{"compound": "Pr3Re2O9", "space_group": "P-1", "method": "HSE06 hybrid DFT", "E_f [eV/atom]": -2.63}